{"compound": "Pca2₁ ZrO2 with 3.12% Ba on cation sites, compensated by vacancies on 1.56% of O sites", "system": "Zr31BaO63 SQS (one configuration), (001) film strained biaxially by -3%, collective polarization reversal, o-t-o path", "method": "r2SCAN+rVV10", "remark": "not checked against measurements; the reversed state isn't stable", "barrier to reach the tetragonal phase [meV per formula unit]": 45.5}
{"compound": "Pca2₁ HfO2 with 9.38% Mg on cation sites, compensated by vacancies on 4.69% of O sites", "system": "no applied stress, one quasirandom Hf29Mg3O61 supercell, single-domain homogeneous reversal by way of the T phase (P4_2/nmc)", "method": "HSE06 on r2SCAN+rVV10 geometries", "remark": "not checked against measurements; the tetragonal structure is distorted; the reversed state isn't stable", "barrier to reach the tetragonal phase [meV per formula unit]": 23.7}
{"compound": "Pca2₁ ZrO2 with 6.25% Al on cation sites, compensated by vacancies on 1.56% of O sites", "system": "Zr30Al2O63 SQS (one configuration), (001) film strained biaxially by +1%, collective polarization reversal, o-t-o path", "method": "HSE06 on r2SCAN+rVV10 geometries", "remark": "not checked against measurements; the tetragonal structure is distorted; the reversed state isn't stable", "barrier to reach the tetragonal phase [meV per formula unit]": 12.2}
{"compound": "lanthanum- and gadolinium-doped Pca2_1 ZrO2 with the two dopants on 6.25% and 6.25% of the cation sites respectively and 3.12% of the O sites vacant for charge compensation", "system": "no applied stress, one quasirandom Zr28La2Gd2O62 supercell, single-domain homogeneous reversal by way of the T phase (P4_2/nmc)", "method": "HSE06 on r2SCAN+rVV10 geometries", "remark": "not checked against measurements; the polar phase is strongly distorted; the tetragonal structure is distorted; the reversed state isn't stable", "barrier to reach the tetragonal phase [meV per formula unit]": 12.4}
{"compound": "Si-doped polar orthorhombic ZrO2 (Pca2₁) with Si on 6.25% of cation sites", "system": "Zr30Si2O64 SQS (one configuration), (111) film strained biaxially by -1%, collective polarization reversal, o-t-o path", "method": "HSE06 on r2SCAN+rVV10 geometries", "remark": "not checked against measurements; the reversed state isn't stable", "barrier to reach the tetragonal phase [meV per formula unit]": 7.2}
{"compound": "Pca2₁ ZrO2 with 18.8% Lu on cation sites, compensated by vacancies on 4.69% of O sites", "system": "no applied stress, one quasirandom Zr26Lu6O61 supercell, single-domain homogeneous reversal by way of the T phase (P4_2/nmc)", "method": "HSE06 on r2SCAN+rVV10 geometries", "remark": "not checked against measurements; the polar phase is strongly distorted; the reversed state isn't stable", "barrier to reach the tetragonal phase [meV per formula unit]": 3.8}
{"compound": "aluminum- and germanium-doped Pca2_1 ZrO2 with the two dopants on 12.5% and 6.25% of the cation sites respectively and 3.12% of the O sites vacant for charge compensation", "system": "no applied stress, one quasirandom Zr26Al4Ge2O62 supercell, single-domain homogeneous reversal by way of the T phase (P4_2/nmc)", "method": "r2SCAN+rVV10", "remark": "not checked against measurements; the polar phase is strongly distorted; the tetragonal structure is distorted; the reversed state isn't stable", "barrier to reach the tetragonal phase [meV per formula unit]": 16.5}
{"compound": "Pca2₁ Hf0.5Zr0.5O2 with 18.8% Lu on cation sites, compensated by vacancies on 4.69% of O sites", "system": "no applied stress, one quasirandom Hf13Zr13Lu6O61 supercell, single-domain homogeneous reversal by way of the T phase (P4_2/nmc)", "method": "r2SCAN+rVV10", "remark": "not checked against measurements; the polar phase is strongly distorted; the tetragonal structure is distorted; the reversed state isn't stable", "barrier to reach the tetragonal phase [meV per formula unit]": 14.9}
{"compound": "Pca2₁ ZrO2 with 12.5% La on cation sites, compensated by vacancies on 3.12% of O sites", "system": "no applied stress, one quasirandom Zr28La4O62 supercell, single-domain homogeneous reversal by way of the T phase (P4_2/nmc)", "method": "r2SCAN+rVV10", "remark": "not checked against measurements; the polar phase is strongly distorted; the tetragonal structure is distorted; the reversed state isn't stable", "barrier to reach the tetragonal phase [meV per formula unit]": 7.1}
{"compound": "aluminum- and titanium-doped Pca2_1 ZrO2 with the two dopants on 12.5% and 6.25% of the cation sites respectively and 3.12% of the O sites vacant for charge compensation", "system": "no applied stress, one quasirandom Zr26Al4Ti2O62 supercell, single-domain homogeneous reversal by way of the T phase (P4_2/nmc)", "method": "HSE06 on r2SCAN+rVV10 geometries", "remark": "not checked against measurements; the tetragonal structure is distorted; the reversed state isn't stable", "barrier to reach the tetragonal phase [meV per formula unit]": 9.3}
{"compound": "polar orthorhombic (Pca21) Hf0.5Zr0.5O2 with La on 12.5% of the cation sites, Si on 6.25% of the cation sites and compensating vacancies on 3.12% of the O sites", "system": "stress-free, one quasi-random Hf13Zr13La4Si2O62 cell, uniform polarization reversal through the tetragonal structure", "method": "r2SCAN+rVV10", "remark": "not checked against measurements; the tetragonal structure is distorted; the reversed state isn't stable", "barrier to reach the tetragonal phase [meV per formula unit]": 14.5}
{"compound": "Pca2₁ HfO2 with 9.38% Mn on cation sites, compensated by vacancies on 4.69% of O sites", "system": "no applied stress, one quasirandom Hf29Mn3O61 supercell, single-domain homogeneous reversal by way of the T phase (P4_2/nmc)", "method": "r2SCAN+rVV10", "remark": "not checked against measurements; the polar phase is strongly distorted; the tetragonal structure is distorted; the reversed state isn't stable", "barrier to reach the tetragonal phase [meV per formula unit]": 11.6}
{"compound": "aluminum- and gallium-doped Pca2_1 Hf0.5Zr0.5O2 with the two dopants on 6.25% and 6.25% of the cation sites respectively and 3.12% of the O sites vacant for charge compensation", "system": "no applied stress, one quasirandom Hf14Zr14Al2Ga2O62 supercell, single-domain homogeneous reversal by way of the T phase (P4_2/nmc)", "method": "r2SCAN+rVV10", "remark": "not checked against measurements; the polar phase is strongly distorted; the tetragonal structure is distorted; the reversed state isn't stable", "barrier to reach the tetragonal phase [meV per formula unit]": 14.5}
{"compound": "aluminum- and germanium-doped Pca2_1 Hf0.5Zr0.5O2 with the two dopants on 12.5% and 6.25% of the cation sites respectively and 3.12% of the O sites vacant for charge compensation", "system": "no applied stress, one quasirandom Hf13Zr13Al4Ge2O62 supercell, single-domain homogeneous reversal by way of the T phase (P4_2/nmc)", "method": "HSE06 on r2SCAN+rVV10 geometries", "remark": "not checked against measurements; the polar phase is strongly distorted; the tetragonal structure is distorted; the reversed state isn't stable", "barrier to reach the tetragonal phase [meV per formula unit]": 12.5}
{"compound": "Pca2₁ HfO2 with 9.38% Be on cation sites, compensated by vacancies on 4.69% of O sites", "system": "no applied stress, one quasirandom Hf29Be3O61 supercell, single-domain homogeneous reversal by way of the T phase (P4_2/nmc)", "method": "r2SCAN+rVV10", "remark": "not checked against measurements; the polar phase is strongly distorted; a more distorted form of the stress-free polar phase is lower; the tetragonal structure is distorted; the reversed state isn't stable", "barrier to reach the tetragonal phase [meV per formula unit]": 12.1}
{"compound": "Pca2₁ Hf0.5Zr0.5O2 with 6.25% Pb on cation sites, compensated by vacancies on 3.12% of O sites", "system": "no applied stress, one quasirandom Hf15Zr15Pb2O62 supercell, single-domain homogeneous reversal by way of the T phase (P4_2/nmc)", "method": "HSE06 on r2SCAN+rVV10 geometries", "remark": "not checked against measurements; the tetragonal structure is distorted; the reversed state isn't stable", "barrier to reach the tetragonal phase [meV per formula unit]": 39.8}